Computed values

We ran PBE on orthorhombic Si2CGe(100) surface (Pmn2_1) (6.8 Å thick) and found that its ionization potential is 4.97 eV.
We ran PBEsol on tetragonal Bi3Sr2K5(100) surface (I4/mmm) (11.5 Å thick) and found that its ionization potential is 2.69 eV.
We ran PBEsol on Mn2FeCo5 (I4/mmm) and found that its formation energy is 0.05 eV/atom.
We ran r2SCAN on the (100) surface of GaAl (C2/m) (4.7 Å film) (remark: doubtful: it includes the strain energy of another functional's geometry) and found that its surface energy is 0.65 J/m2.
We ran rev-vdW-DF2 on trigonal PdTeSe(11-20) surface (P3m1) (7.8 Å thick) and found that its surface energy is 0.87 J/m2.
When hcp Zn(0001) surface (9.9 Å thick) is calculated with PBEsol (remark: doubtful: it includes the strain energy of another functional's geometry), the surface energy is 0.60 J/m2. As measured, it has a surface energy of 0.575 J/m² (hcp, single crystal, (0001) face, cleavage).
We ran PBEsol on Sr2SnRuO6 (I4/m) and found that its lattice constant a is 5.587 Å and its lattice constant c is 8.118 Å.
We ran r2SCAN on orthorhombic TiWO4(100) surface (Pmma) (3.9 Å thick) and found that its surface energy is 0.75 J/m2.
When the (001) surface of Bi2Se3 (Pnma) (11.4 Å film) is calculated with MS2, the ionization potential is 5.55 eV.
When hexagonal Nb3Te4 (P6_3/m) is calculated with PBE, the formation energy is -0.45 eV/atom.
We ran LDA on FeNbSe4 (P-6m2) and found that its density of states within about 0.4 eV of the Fermi level is 0.675 states/eV per atom, its spin polarisation near the Fermi level is -10.54 % and its largest spin moment on one atom is 1.735 μB.
When monoclinic Zn2Mg3O5 (C2/m) is calculated with SevenNet-0 (machine-learned potential) (remark: without LO-TO splitting), the highest zone-center phonon is 551 cm-1.
When trigonal NiCo2Si6(10-10) surface (P-3m1) (9.7 Å thick) is calculated with MACE-MPA-0 (machine-learned potential), the surface energy is 1.64 J/m2.
We ran HSEsol on the (11-20) surface of ScInN2 (P3m1) (7.1 Å film) and found that its theoretical band gap is 2.33 eV.
We ran r2SCAN on rhombohedral NbTaC2 (R-3m) and found that its density of states within about 0.2 eV of the Fermi level is 0.351 states/eV per atom.
When Te on the Sb site in trigonal In2PSb (P3m1) (1/9 substitution) is calculated with PBE (remark: doubtful), the substitution energy is -0.23 eV.